* baddeleyite-type hafnium oxide, osmium substituting for hafnium (Os_Hf), spin magnetic moments of 1 and 2 μB in charge states +3 and +2, respectively: DFT (r2SCAN) (remark: such energies were too low in their lab check) E_em^vert (e⁻ capture, initial q = +3) 3.83 eV
* alpha-quartz SiO2 (P3221), interstitial Ir, net spin 2 μB at charge +1 and 1 μB at charge 0, in a metastable form at charge +1: DFT (r2SCAN) (remark: such energies were too low in their lab check) E_em^vert (e⁻ capture, initial q = +1) 1.62 eV, vertical optical ionization energy, electron to the conduction band, initial charge state 0 5.19 eV, photon energy of vertical emission on hole capture at charge 0, if radiative 1.42 eV, vertical optical transition energy for hole ionization at q = +1 4.99 eV
* wurtzite GaN (P63mc), Nb on Ga's site, net spin 0 μB at charge +2 and 1 μB at charge +1: DD-r²SCAN (remark: such values missed their lab check) E_em^vert (e⁻ capture, initial q = +2) 0.48 eV, vertical optical ionization energy, electron to the conduction band, initial charge state +1 1.84 eV, photon energy of vertical emission on hole capture at charge +1, if radiative 1.85 eV, vertical optical transition energy for hole ionization at q = +2 3.21 eV
* silicon, indium–gold defect pair (In_Si–Au_Si), spin magnetic moments of 1 and 2 μB in charge states +1 and 0, respectively: DFT (r2SCAN) (remark: the spin is unsure; depends on the cell's size; such energies were too low in their lab check) E_em^vert (e⁻ capture, initial q = +1) 0.63 eV, vertical optical ionization energy, electron to the conduction band, initial charge state 0 0.68 eV, photon energy of vertical emission on hole capture at charge 0, if radiative 0.09 eV, vertical optical transition energy for hole ionization at q = +1 0.15 eV
* 4H-silicon carbide, vacancy–fluorine defect pair (Vac_Si–F_C), C_h–Si_k site pair, total magnetization 1 μ_B (q = 0) and 0 μ_B (q = -1): DD-r²SCAN (remark: such values missed their lab check) E_em^vert (e⁻ capture, initial q = 0) 0.87 eV, vertical optical ionization energy, electron to the conduction band, initial charge state -1 1.67 eV, photon energy of vertical emission on hole capture at charge -1, if radiative 1.83 eV, vertical optical transition energy for hole ionization at q = 0 2.64 eV
* beta-Si3N4 (P63/m), Pt on Si's site, net spin 1 μB at charge -1 and 0 μB at charge -2: hybrid DFT (HSE06) (remark: the spin is unsure; such energies were too low in their lab check) E_em^vert (e⁻ capture, initial q = -1) 1.75 eV, vertical optical ionization energy, electron to the conduction band, initial charge state -2 3.48 eV, photon energy of vertical emission on hole capture at charge -2, if radiative 2.29 eV, vertical optical transition energy for hole ionization at q = -1 4.02 eV
* InGaZnO4 (P2/m), vacancy of Ga next to interstitial H, with its cations ordered, net spin 1 μB at charge +1 and 0 μB at charge 0: DD-r²SCAN (remark: one charge is never the lowest (negative U); such values missed their lab check) E_em^vert (e⁻ capture, initial q = +1) 0.49 eV, vertical optical ionization energy, electron to the conduction band, initial charge state 0 3.47 eV, photon energy of vertical emission on hole capture at charge 0, if radiative 0.61 eV, vertical optical transition energy for hole ionization at q = +1 3.59 eV